DFT results

compound & symmetry & theory & remark & mean clamped-ion dielectric constant & zero-frequency electronic refractive index (directional average) \\
\hline
2H-CuInO$_{2}$ & P6$_{3}$/mmc, hexagonal & GGA-PBEsol & doubtful & 5.512 & 2.348 \\